Calculated properties

## OH-terminated amorphous SiO2 (4.1 OH nm⁻²), etch step (*O)2SiF2 + HF(g) + iPrOH(g) → (*O)SiF3 + *OH + CH3(CH(CH3)(OH))(g) (HF breaking the Si-O back bond, with iPrOH as the proton's relay; once the site has reacted with 1 HF), Si site with initial bond lengths Si-F 1.57, 1.58 Å and Si-O 1.60, 1.61 Å, breaking the 1.61 Å bond, 1.45 nm² cell
HSE06-D3(BJ)//r2SCAN+rVV10 with a CCSD(T) cluster correction results
remark: not checked against measurements; one patch of a glass that a learned potential made; one site of one small amorphous model; the surface is metastable, as it has a lower form
co-adsorption energy of both molecules before reaction (negative if bound): -1.56 eV